First-principles data

- (120) BaLaAlO4 surface (P2_12_12_1): r²SCAN IP 5.36 eV